Compound	System	Functional	Remark	Mean energy E_d − E_v of the Y-derived d level within the conduction band [eV]	Y d-band minimum in the conduction band (relative to E_V) [eV]	Energy above the valence band edge of the top of the Y d level in the conduction band [eV]	Occupancy of the Y d level in the conduction band [%]	Weight on the Y site of the Y d level in the CB [%]
InSb (F-43m) with Y on 3.12% of the In sites (4.5×10²⁰ cm⁻³)	periodic array of neutral dopants, at the undoped r2SCAN+rVV10 lattice, no spin-orbit coupling	r2SCAN	not checked against measurements	1.58	1.40	1.75	0.0	33